| Formula | Symmetry | Case | Functional | Result |
|---|---|---|---|---|
| TiGa2F8 | No. 12 | Ge dopant on a Ga site, 1/6 substitution | LDA+U | total spin magnetic moment of the cell 1 μB; maximum local spin moment 0.893 μB |
| SrPtAuAl5 (100) | No. 44 | d_slab = 6.2 Å | r2SCAN+D3(BJ)-ATM | work function 4.0 eV |
| GaAl3P2As2 | Amm2 | Sn substituting for As, 1 in 8 | DFT (r2SCAN) | lattice constant a 3.926 Å; lattice parameter b 7.907 Å; lattice constant c 11.33 Å; average bond length at the dopant site (4 nearest neighbors) 2.599 Å; ΔV/V (per-atom volumes) 1.717 % |
| YScAgCu | No. 99 | - | DFT (r2SCAN) | volume 20 Å^3/atom |
| SrAg2InGa | Imm2 | neutral Ga interstitial, 25-atom cell | hybrid DFT (HSE06) | DOS within ~0.4 eV of E_F 0.342 states/eV per atom |
| SrAg2Te2 | No. 139 | - | DFT (r2SCAN) | lattice constant a 4.278 Å; lattice constant c 15.23 Å |
| CaMg5Y4 | P4/mmm | (101) surface, 11.1 Å film | PET-OMAD-S (machine-learned potential) | surface energy per unit area 0.9 J m⁻² |
| La8Ir3PdAu4 | R-3m | - | hybrid DFT (HSE06) | DOS within ~0.4 eV of E_F 0.493 states/eV per atom |